| Crystal | Space group | Case | Theory | Remark | B_0 [GPa] | experimental value |
|---|---|---|---|---|---|---|
| Fe-Ru-Rh-Pt compound Fe2RuRhPt2 | #99 | m/n superlattice, m = 1, n = 1 | PET-OMat-S (machine-learned potential) | not the ground state | 198 | - |
| Zr-Ti-Co compound ZrTiCo4 | #216 | - | r2SCAN | - | 215 | - |
| HoOH | #216 | - | SOGGA11 | doubtful: the cell isn't fully relaxed | 71 | - |
| wurtzite CdTe | - | - | PET-OMat-S+D3(BJ) (machine-learned potential) | - | 41 | CdTe (F-43m): bulk modulus 42.1 GPa |
| CsSrSb | P4/nmm | - | PET-OMAD-S (machine-learned potential) | - | 16 | - |
| SnGeO4 | #65 | m/n superlattice, m = 1, n = 1 | r2SCAN | - | 230 | - |
| HfBiSb | P4/nmm | 1 + 1 superlattice | PET-MAD-S 1.6 (machine-learned potential) | - | 84 | - |
| Eu2Li2Te2HF | #11 | m/n superlattice, m = 2, n = 2 | SevenNet-0 (machine-learned potential) | - | 42 | - |
| Rh-Ag compound Rh2Ag | #164 | - | PBEsol | - | 213 | - |
| IrRuO4 | P21 | 2 + 2 superlattice | SevenNet-l3i5 (machine-learned potential) | - | 277 | - |
| Mo-W-Al compound MoWAl10 | #150 | m/n superlattice, m = 2, n = 2 | HSE06 | - | 134 | - |
| HfTiPd6 | P4/mmm | 1 + 1 superlattice | PBEsol | - | 206 | - |